* atomic oxygen on the Pd monolayer supported on Au(111): PET-MAD (a learned potential) O adsorption energy at 1/4 ML coverage -2.48 eV, differential adsorption energy of oxygen on going from 1/4 to 1/2 monolayer -1.86 eV, differential O adsorption energy from 1/2 to 1 ML -0.748 eV, ω$_{⊥}$ of adsorbed O at θ = 1/4 ML 407 cm^-1